Computed values

| formula | symmetry | functional | result |
|---|---|---|---|
| Al₂Ir₂MnNi₂Ti | P-4m2, no. 115 | r2SCAN | field gradient's asymmetry (Ti) 0.00; quadrupole coupling size (Ti) 0.260 MHz; highest NQR line (Ti) 0.056 MHz |
| CsRbRe2O8 | R-3m | r2SCAN | field gradient's asymmetry (Cs) 0.00 |